NiPt2CoSi4 in Pm / SevenNet-0 (machine-learned potential) / V/N: 14 Å³ per atom
AlCuLi2N2 in Pmn2_1 / DFT (PBE) / V/N: 10 Å³ per atom